Computed values

Q: What does r²SCAN+rVV10 on rescaled r²SCAN geometries give for interstitial I in HfN [Fm-3m] (I takes a site of N and pushes that atom out, under 1 bar of I2, if no compound forms) (remark: not checked against measurements; the lowest interstitial has a host atom off its site, which may take a high barrier to reach; the small cell strains the interstitial, raising its energy)?
A: The base-10 logarithm of the solid solubility of iodine at 100 °C in atoms per matrix atom is -195.7, the base-10 logarithm of the solid solubility of iodine at 400 °C in atoms per matrix atom is -110.4 and the base-10 logarithm of the solid solubility of iodine at 800 °C in atoms per matrix atom is -70.8.

Task: estimate the r²SCAN+rVV10 on rescaled r²SCAN geometries result for an I interstitial defect in tantalum nitride (TaN) [#189] (I pushes one N aside and takes its lattice position, HI/H2 atmosphere at 1 bar of each gas, barring compound formation) (remark: not checked against measurements; the small cell strains the interstitial, raising its energy).
Answer: base-10 logarithm of the solid solubility of iodine at 100 °C in atoms per matrix atom -178.2, base-10 logarithm of the solid solubility of iodine at 400 °C in atoms per matrix atom -101.3 and base-10 logarithm of the solid solubility of iodine at 800 °C in atoms per matrix atom -65.6

Task: estimate the PBEsol on rescaled r²SCAN geometries result for interstitial I in Pt [Fm-3m] (under 1 bar of I2, if no compound forms) (remark: not checked against measurements; run without spin, though r2SCAN would give the crystal moments; the small cell strains the interstitial, raising its energy).
Answer: base-10 logarithm of the solid solubility of iodine at 100 °C in atoms per matrix atom -107.7, base-10 logarithm of the solid solubility of iodine at 400 °C in atoms per matrix atom -61.6 and base-10 logarithm of the solid solubility of iodine at 800 °C in atoms per matrix atom -40.2

Q: What does RPBE on rescaled r²SCAN geometries give for an I interstitial defect in iridium oxide (IrO2) [#136] (P_HI = P_H2 = 1 bar, solid solution only, compounds not considered) (remark: not checked against measurements; the small cell strains the interstitial, raising its energy)?
A: The base-10 logarithm of the solid solubility of iodine at 100 °C in atoms per matrix atom is -121.6, the base-10 logarithm of the solid solubility of iodine at 400 °C in atoms per matrix atom is -70.0 and the base-10 logarithm of the solid solubility of iodine at 800 °C in atoms per matrix atom is -46.0.